First-principles data

Task: estimate the r²SCAN on r²SCAN+rVV10 geometries result for an Al atom (in AlCl; bonded to Cl, and to 3 O of the surface) of the adsorbed product of the step O-H* + O-AlMeCl* → (O)2AlCl* + CH4 (earlier: AlMe2Cl monomer binds at O-H and loses Me as CH4) on InGaZnO₄ (amorphous, 6.9 surface OH per nm²) (adsorption density 0.86 nm⁻²) (remark: one small patch, and a learned potential made the glass; the surface is metastable, as it has a lower form; the product may have lower forms).
Answer: ground-state Bader charge of Al 2.45 e, Bader charge of Al with the core hole (hole charge included) 2.83 e and core-hole-induced increase in the adsorbate's Bader electron count (overestimates CT) 0.44

Q: What does r²SCAN on HSE06 geometries give for a substitutional S impurity neighboring a substitutional Se impurity in silicon (charge +1, spin 1/2, about C3v symmetry, nucleus: Si with 4 Si at 2.35 to 2.36 Å, 3.86 Å from the atom with the most spin, mean of 3 alike) (remark: probably depends on the cell's size; sensitive to the k-mesh; the isotropic part lacks core polarization)?
A: The isotropic ²⁹Si hyperfine parameter A_iso is -14.2 MHz and the ²⁹Si dipolar hyperfine coupling T (A∥ = a_iso + 2T) is -0.52 MHz.

Q: What does DD-PBE0 + transition-state theory with r²SCAN prefactors give for H_O (one H on an O site) in amorphous In-Sn-Zn oxide with In:Sn:Zn = 4:1:1 (site-averaged) (remark: a learned potential made the glass; not checked against measurements; in r2SCAN it would probably ionise first at some sites)?
A: The log10 rate constant (s⁻¹) at 100 °C for transfer of H from metal to oxygen forming OH, lowest-barrier path, charge state +1 is 1.2, the log10 rate constant (s⁻¹) at 250 °C for transfer of H from metal to oxygen forming OH, lowest-barrier path, charge state +1 is 4.7 and the log10 rate constant (s⁻¹) at 400 °C for transfer of H from metal to oxygen forming OH, lowest-barrier path, charge state +1 is 6.7.

Task: estimate the RPBE//r²SCAN+rVV10 result for the reaction H2O(g) → O(surface) + H2(g) on Cl-terminated Si₀.₅Ge₀.₅(100)-(2×1) (one Cl per dimer atom) after adsorption of 6.5 O atoms/nm² (lateral cell area of 1.23 nm²) (remark: r2SCAN+rVV10 missed its lab check on metals; a rebuilt layer, which a real surface needn't reach; one random arrangement of the alloy).
Answer: mean energy of reaction for building up this coverage from zero -1.21 eV

Task: estimate the PBEsol result for Sc-substituted polar orthorhombic HfO₂ with Sc on 6.25% of cation sites and 1.56% of the O sites vacant to compensate it (lattice-matched to the polar phase's (111) plane under -1% biaxial strain, own minimum-energy orientation, cation disorder from a single Hf₃₀Sc₂O₆₃ SQS) (remark: not checked against measurements).
Answer: shortest lattice parameter of the pseudocubic cell 5.005 angstrom, intermediate pseudo-cubic cell parameter 5.037 angstrom and maximum pseudocubic lattice parameter 5.196 angstrom

Task: estimate the DD-PBE0 on HSE06 geometries result for Si substituting for Hf neighboring Zr substituting for Hf in monoclinic hafnium oxide (P2₁/c) (charge -1, spin 1/2, about C1 symmetry, nucleus: Hf with 7 O at 2.03 to 2.24 Å, 3.46 Å from the atom with the most spin) (remark: the isotropic part lacks core polarization).
Answer: A_iso(¹⁷⁷Hf) 15.5 MHz and ¹⁷⁷Hf anisotropic hyperfine parameter b (A∥ = a + 2b) 0.97 MHz

Task: estimate the HSE06 on r²SCAN geometries result for one Ir atom incorporated in the a-SiC:H network with 42% H (q = +1, EF = Eg/2 above the VBM, average of the lowest-energy sites of all cells) (remark: not checked against measurements; the glass is a bond-switching model).
Answer: solution energy relative to a free Ir atom -4.86 eV

Q: What does ωB97X-D3(BJ) give for the gas-phase silylation reaction ScCl₃ + SiH₂Cl₂ → Sc(SiHCl₂)Cl₂ + HCl (remark: a species has a lower isomer; an atom bridges the metal and another atom in the product)?
A: The r(Sc–Si) for the bond formed in the first product is 2.62 angstrom, the Mayer bond order of the new Sc-Si bond in the first product is 0.72 and the Hirshfeld partial charge on the Sc atom of the first product is 0.49 e.

Q: What does r²SCAN+rVV10 give for the reaction SiH4 → SiH3* + H* (dissociative adsorption) on bare Ti(0001) (1.19 nm² cell) (remark: other bonds change too; r2SCAN+rVV10's magnetism here may be an artefact)?
A: The ΔE_ZPE of the product state, referenced to the separated reactants is -0.05 eV.

Q: What does DD-PBE0 on HSE06 geometries give for C substituting for N neighboring Ga substituting for Al in aluminum nitride (charge 0, spin 1/2, about C1 symmetry, nucleus: Ga with 1 C at 1.93 Å and 3 N at 1.95 to 1.96 Å, part of the defect, 1.93 Å from the atom with the most spin) (remark: the isotropic part lacks core polarization)?
A: The isotropic hf interaction constant a of ⁶⁹Ga is -100 MHz and the axial hyperfine coupling constant b of ⁶⁹Ga (with A∥ = a + 2b) is 2.07 MHz.

Task: estimate the rev-vdW-DF2 on r²SCAN+rVV10 geometries result for the reaction Ta-O + HCl → Ta-Cl + H-O of one molecule with one Ta-O bond in amorphous-phase Ta₂O₅ (one representative site, d(Ta–O) = 1.87 Å, ∠Ta–O–Ta = 135°, attacked Ta bound to 6 O, leaving O to 2 Ta) (remark: the same calculation in r2SCAN+rVV10 missed its lab check on reaction energies; a learned potential made the glass; other bonds change too; the search is unsure in glasses with a metal; the molecule splits at another bond first; the attacked bond doesn't fully break).
Answer: reaction energy ΔE referenced to the isolated molecule and the bare glass, negative if favorable 1.16 eV

Task: estimate the DD-RSH-CAM result for Pt substituting for Ta in anosovite-type tantalum(V) nitride (8f site, 6-fold N coordination, ⟨d⟩ = 2.09 Å) (remark: spin-orbit coupling matters here, and is left out; less sure for a partly filled d or f shell; a charge may not be stable).
Answer: charge-state transition level (-1/-3) referenced to the VBM 2.09 eV and charge-state transition level (-1/-3) under the CBM 0.22 eV

Task: estimate the rev-vdW-DF2 result for the reaction IrCp(CO)2* + O* → Ir(CO)2* + cyclo[CH(O)CHCHCHCH]* on Ir(211) precovered with 7.7 O per nm² (simulation cell of 1.82 nm² in the surface plane) (remark: this method missed its lab check on clean surfaces' barriers; a lower path, on which other bonds change too, may exist; only an estimate, as no saddle converged; the clean surface's cell may differ in width; the clean surface's value is doubtful).
Answer: transition-state energy relative to that on the clean surface, both referenced to the gas phase 4.01 eV

Task: estimate the ωB97M-V without VV10//ωB97X-D3(BJ) result for gaseous TeMe(NiPr2) (name: (diisopropylamido)(methyl)tellurium) (remark: not checked against measurements).
Answer: electronic contribution to the mean static polarizability 20.3 Å³

Task: estimate the HSE06 on r²SCAN geometries result for an H atom (neighbours In at 1.84 Å (which has 3 O), In at 1.87 Å (4 O); nearest O at 2.58 and 2.62 Å) at an O vacancy holding two H (charge 0; as two H on metals; the missing O was bonded to 3 In and 1 Zn; nearest metals In at 1.7 Å, Zn at 2.3 Å, In at 2.4 Å, In at 2.7 Å and In at 3.6 Å) in amorphous In-Zn mixed oxide with a molar In-to-Zn ratio of 1:3 (remark: such values missed their lab check, which had only other elements; a learned potential made the glass).
Answer: ²H NMR quadrupolar coupling parameter C_Q 0.070 MHz and asymmetry ηQ of the quadrupole coupling tensor 0.28

Q: What does HSE06 on r²SCAN geometries give for an O atom (bonded to 2 In and 1 Ga; 2.90 Å from the defect) at an O vacancy holding one H (charge +1; as H on metal; the missing O was bonded to 2 In and 1 Ga; nearest metals Ga at 1.7 Å, In at 2.1 Å, In at 2.3 Å, Ga at 3.4 Å and Ga at 3.5 Å) in amorphous In-Ga mixed oxide with a molar In-to-Ga ratio of 1:2 (remark: such values missed their lab check; a learned potential made the glass)?
A: The ¹⁷O C_Q is 5.02 MHz.

Q: What does PBEsol give for diffusion of the pair of substitutional Mo and a vacancy on Al sites along the Σ5 (210)[001] symmetric tilt grain boundary in L12 Al3Sc (remark: not checked against measurements)?
A: The migration barrier Em, [001] direction is 1.12 eV, the migration barrier Em, [12̄0] direction is 1.75 eV, the migration barrier along the easiest direction, referenced to bulk is -0.84 eV and the migration barrier in the easiest direction minus the bulk's, plus the segregation energy is -2.12 eV.

Q: What does harmonic transition-state theory on optB88-vdW//rev-vdW-DF2 give for SiH₃CH₃* → SiH₂CH₃* + H* on Cl-precovered, Si-terminated TaSi₂(101̄2) (9.2 Cl/nm²) (simulation cell of 1.53 nm² in the surface plane) (remark: the same calculation in rev-vdW-DF2 missed its lab check on clean surfaces' barriers; the surface itself rearranges; the layer has a lower arrangement that the search missed; the layer rearranges into a higher form than its reference, and a lower one may exist; may include a further rebuilding of the surface; the layer is metastable)?
A: The decadic logarithm of the forward rate coefficient in s⁻¹ at 200 °C is -1.3, the decadic logarithm of the forward rate coefficient in s⁻¹ at 300 °C is 0.7 and the decadic logarithm of the forward rate coefficient in s⁻¹ at 400 °C is 2.1.

Q: What does TASK on r²SCAN geometries give for bulk GaN (P63mc) in which calcium occupies 2.78% of the gallium positions (impurity density 1.2×10²¹ cm⁻³) (periodic dopants in the neutral charge state, lattice vectors of the r2SCAN-relaxed undoped host, spin-orbit effects omitted) (remark: not checked against measurements; its carriers are neither clearly free nor bound)?
A: The CBM shift upon doping, with host-core alignment is 0.085 eV, the fraction of spectral weight preserved at the conduction band edge is 96 %, the projection of the CBM state onto Ca is 0.2 % and the CBM exchange splitting ΔEex (minority − majority) is 0.011 eV.

Q: What does r²SCAN ΔSCF on r²SCAN+rVV10 geometries give for an O atom (in C2H6GaO3; bonded to O and Ga, and to Ga of the surface) of the adsorbed product of the step O-GaMe2* + O3 → O-GaMe(OOOMe)* (earlier: GaMe3 binds at O-H and loses Me as CH4) on hydroxylated β-Ga2O3(010), with 5.8 terminal OH and 5.8 bridging OH per nm² (coverage 0.73 per nm²) (remark: not checked against measurements; the product may have lower forms)?
A: The ΔBE(O 1s) vs. O bonded to O in O₃(g) is -4.33 eV, the initial-state contribution to the O 1s core-level shift relative to O bonded to O in gas-phase O₃ is -1.66 eV and the screening contribution to the O 1s binding energy shift vs. O bonded to O in gaseous O₃ is -2.67 eV.

Task: estimate the rev-vdW-DF2 result for the band of the O-H stretch of weakly hydrogen-bonded OH bonded to Si (the 3rd highest in wavenumber of 3 such; one mode per cell) at the reacting site after the step Hf-O-H* + ZrCl4 → Hf-O-ZrCl3* + HCl (earlier: HfCl4 binds at O-H and loses Cl as HCl, then H2O replaces the grafted group's Cl with OH, releasing HCl (three times)) on α-cristobalite SiO2(101) with 4.9 single silanols per nm² (1.6 nm² cell) (remark: such values missed their lab check in r2SCAN+rVV10; the product may have lower forms).
Answer: wave number (harmonic) 3479 cm^-1

Task: estimate the r²SCAN+rVV10 result for the band of the antisymmetric Hf-Cl stretch of Cl bonded to Hf (mixed with the skeletal bend at Ga bonded to four N; one mode per cell) at the reacting site after the step N-H* + HfCl4 → N-HfCl3* + HCl on GaN(101̄0) fully covered with Ga–NH₂ and N–H groups (one adsorbate per top-layer Ga or N) (lateral cell size 1.0 nm²) (remark: not checked against measurements; the product may have lower forms; less sure, as it couples to atoms that were held).
Answer: out-of-plane IR intensity per cell 0.1 km/mol

Q: What does r²SCAN+rVV10 give for the reaction Al(CH3)2* → AlCH3* + CH3* (decomposition of an adsorbed fragment; the group's CH3 moves to a surface Ga atom that is bonded to its site, and its Al atom bonds to a surface As atom that is two bonds from its site) at two bonded surface atoms (Ga-CH3 and As-Al(CH3)2) on otherwise clean GaAs(110) (1.35 nm² cell) (remark: the surface rearranged as it relaxed)?
A: The r(C-Ga), bond formed, in the product geometry is 1.97 angstrom and the r(Al-As), bond formed, in the product geometry is 2.50 angstrom.

Q: What does binary-encounter-Bethe (BEB) theory on G0W0 levels//ωB97X-D3(BJ) give for gaseous GeMeBr2 (name: dibromo(methyl)germanium) (remark: not checked against measurements)?
A: The incident electron energy at maximum ionization cross section is 60 eV.

Task: estimate the optB88-vdW//rev-vdW-DF2 result for SiH3SiHSiH3 adsorbed on Ru/Si-terminated CsCl-type RuSi(110) precovered with 3.1 PF3 per nm² (simulation cell of 0.97 nm² in the surface plane) (remark: the same calculation in rev-vdW-DF2 missed its lab check on clean surfaces; an adsorbate has partly split; an adsorbed state may be short-lived; a bond is so stretched that an adsorbate may be little more than its pieces).
Answer: E_ads − E_ads(clean surface), positive if weaker 0.79 eV

Task: estimate the r2SCAN result for Zn diffusing by the vacancy mechanism in cubic trinickel silicide (Pm3̄m) (substituting for Ni, as a complex with a vacant Ni site) (remark: not checked against measurements; an upper bound; activation energies built on it missed their lab check).
Answer: Em (3D) 1.12 eV and peak energy of the highest impurity–vacancy exchange step, measured from the most strongly bound impurity–vacancy pair 0.68 eV

Q: What does r2SCAN give for a regular O atom (as a self-trapping site) near the interface of amorphous Al2O3 on amorphous InGa3Zn2O8 (5.8 Å into the amorphous InGa3Zn2O8 from interface 1, at a site bonded to 1 Ga + 2 In, Fermi level at the VBM of amorphous InGa3Zn2O8) (remark: one site in one model; not checked against measurements)?
A: The formation energy of the 0 charge state from the as-built neutral site is 0.00 eV.

Q: What does one-shot HSE06 on r²SCAN+rVV10 orbitals and geometries give for a free-standing (001) film of 8 cation layers cut from tetragonal (P42/nmc) Hf0.5Zr0.5O2 (indexed on a 3.6 × 3.6 × 5.2 Å cell, Hf and Zr in alternate planes, with 2 × (O replaced by 2 F) on each face per 26 Å² cell) (remark: not checked against measurements; it may have no barrier to the lower form; only metastable)?
A: The surface energy γ (mean of both faces, relative to the crystal and free HF and H2O at 0 K) is -0.81 J/m^2, the excess energy over the bulk monoclinic (P21/c) polymorph and free HF and H₂O molecules at 0 K is -36.6 meV per cation, the formation energy of the F-substituted slab from the clean slab and HF with loss of H₂O, per O replaced by 2 F (negative if favourable) is -1.688 eV and the ionisation energy change ΔIE from the bare film (bulk band-edge reference, two-face average) is 0.52 eV.

Task: estimate the PBE0-D3(BJ)//ωB97X-D3(BJ) result for the reactant complex (RC) of the protolysis Ga(C₂H₅)₃(g) + CH₃CH₂OH(g) → Ga(CH₃CH₂O)(C₂H₅)₂(g) + C₂H₆(g) (multiplicity: singlet) (remark: not checked against measurements).
Answer: enthalpy relative to the separated reactants at 298 K -50.3 kJ/mol

Q: What does r²SCAN+rVV10 give for the band of the C-H stretch of CH bonded to two C and W (the 2nd highest in wavenumber of 3 such; one mode per cell) at the reacting site after the step aniline → NHPh* + H* (aniline dissociates at a bond to H) on W(110) (clean) (lateral cell size 1.1 nm²) (remark: not checked against measurements; the product may have lower forms)?
A: The out-of-plane IR intensity per cell is 1.4 km/mol.

Task: estimate the HSE06 result for O-deficient site (V_O) with added F close to the a-SiO₂/a-InGaZnO₄ interface (0.1 Å deep in a-SiO₂, measured from interface 2) (remark: one site in one model).
Answer: net spin magnetic moment in charge state -1 0.00 μ_B, nearest-neighbor distance of the F atom, to Si, charge state -1 1.636 angstrom and net atomic charge on the F atom from IAO population analysis, charge state -1 -0.52 e

Q: What does HISS give for H_i in a-InGaSnZnO (In:Ga:Sn:Zn = 2:1:1:2) (realization no. 3 of the 145-atom cell) (remark: a learned potential made the glass; the activation energy is too high, to judge by measurements on In-Ga-Zn oxides)?
A: The percolation threshold energy for long-range hopping above the most stable site, charge state +1 is 1.26 eV.